Compound  Symmetry  System  Method  Remark  Result  measured
RbCdSb  P4/nmm  -1.2% biaxial strain in the (001) plane  r2SCAN meta-GGA  without LO-TO splitting  maximum zone-center phonon frequency (no LO-TO splitting) 142 cm⁻¹  -
NaLaSn$_2$O$_6$  Fm$\bar{3}$m, cubic  at p = 12 GPa  PBEsol+D3(BJ)  -  calculated minimum direct energy gap 1.767 eV  -
InGaAlN$_3$  P3m1, trigonal  -  RPBE  -  calculated bandgap energy 0.6 eV  -
Fe$_2$CoCu  P2/m, monoclinic  (001) biaxial strain, ε$_∥$ = +3.6%, ε$_⊥$ = 0  LDA (VWN)  -  mean density of states in a window of roughly ±0.2 eV centred on E$_F$ 1.034 states/eV per atom; mean Fermi velocity ⟨v$_F$⟩ 2.619 10⁵ m/s; spin polarisation of the electronic states near the Fermi level -61.83 %; maximum atom-resolved spin moment 2.611 μ_B  -
In$_2$PAs  P$\bar{4}$m2, tetragonal  biaxially strained by -1% in the (110) plane  GFN1-xTB (tight binding)  -  frequency of the lowest Γ-point optical mode (negative values denote imaginary frequencies) 29.63 cm⁻¹  -
AuCuSnBi  P3m1, trigonal  (11$\bar{2}$0) biaxial strain, ε$_∥$ = +2%, ε$_⊥$ = 0  SevenNet-l3i5 (machine-learned potential)  -  ΔE vs. the undeformed cell 8.598 meV/atom; average in-plane normal stress (+ tensile, − compressive) 2.857 GPa  -
AgCu2Sn  P-6m2  -1.6% biaxial strain in the (0001) plane  r2SCAN meta-GGA  -  mean density of states in a window of roughly ±0.2 eV centred on E$_F$ 0.406 states/eV per atom; mean Fermi velocity ⟨v$_F$⟩ 9.978 10⁵ m/s; ΔE vs. the undeformed cell 4.516 meV/atom; average in-plane normal stress (+ tensile, − compressive) -2.448 GPa  -
Ni2NBr  P3m1  at 5 GPa  DFT (PBEsol)  -  ΔV/V -3.927 %  -
zircon GdVO$_4$  -  biaxially strained by +1% in the (110) plane  DFT (PBE)  -  net spin moment 1.2 Bohr magnetons per atom  -
Ga$_3$B$_3$N$_5$As  Cm, monoclinic  under uniaxial strain of +0.8% in the [100] direction  DFT (PBEsol)  -  ΔE vs. the undeformed cell 0.218 meV/atom; stress along the uniaxial loading direction (positive for tension) 0.995 GPa  -
Mg$_2$ZnS$_2$Se  Cm, monoclinic  -  PET-MAD-S 1.6 (machine-learned potential)  -  formation energy per atom -1.4 eV atom⁻¹  -
Nb$_2$AsP  Imm2, orthorhombic  under uniaxial strain of -1% in the [001] direction  DFT (PBE)  -  V/N 17 Å³/atom  -
3C-SiC  -  biaxially strained by +1.5% in the (110) plane  PET-OMAD-S (machine-learned potential)  -  ΔE vs. the undeformed cell 7.476 meV/atom; average in-plane normal stress (+ tensile, − compressive) 7.574 GPa  -
GeSb$_2$Te$_4$  -  isolated sheet, +1.5% in-plane biaxial strain  MS2  doubtful  ionization potential (IP) 5.3 eV  -
PtAuZn$_2$Ge$_2$  R$\bar{3}$m, rhombohedral  -  DFT (PBE)  -  mean density of states in a window of roughly ±0.2 eV centred on E$_F$ 0.347 states/eV per atom  -
Ca2SSe  P-6m2  -  PET-OMAD-S (machine-learned potential)  -  V/N 29 Å³/atom  -
LuYIn$_2$O$_6$  Imm2, orthorhombic  -  DFT (PBEsol)  without LO-TO splitting  maximum zone-center phonon frequency (no LO-TO splitting) 634 cm⁻¹  -
TiCo$_2$PdSi$_8$  P4/mmm, tetragonal  -  DFT (PBE)  -  V/N 15 Å³/atom  -
YMnAl  P4/nmm, tetragonal  -  DFT (PBEsol)  -  elastic stiffness c13 57.28 GPa; elastic stiffness c33 110.8 GPa; elastic stiffness c44 18.06 GPa; maximum atom-resolved spin moment 2.341 μ_B; Voigt-Reuss-Hill Poisson ratio ν$_{VRH}$ 0.321; polycrystalline longitudinal sound velocity 5.053 km s⁻¹  -
MnS2  Fd-3m  +1.5% uniaxial strain along [111], other dimensions held  DFT (PBE)  -  net spin moment 1.0 Bohr magnetons per atom  -
La2ScAlO6  P-6m2  -  AM05  -  electron band mass 1.02 m0  -
ZnS  P3m1, trigonal  -  DFT-LDA  -  electron band mass 0.17 m0  ZnS (phase not stated): electron mass = 0.28 m_e (300 K)
GaAl$_2$P$_3$  Cmc2$_1$, orthorhombic  44% unlike-species pairs, Cmc21 ordering  DFT (PBE)  -  ρ$_{calc}$ 2.870 g/cc; average nearest-neighbor distance ⟨d$_{NN}$⟩ 2.380 Å; lattice parameter a 3.889 Å; b-axis length 20.18 Å; unit cell dimension c 6.388 Å  -
Y$_3$Sc$_4$N$_7$  C2/m, monoclinic  52% unlike-species pairs, C2/m ordering  PET-OMAD-S (machine-learned potential)  -  formation energy per atom -1.9 eV atom⁻¹  -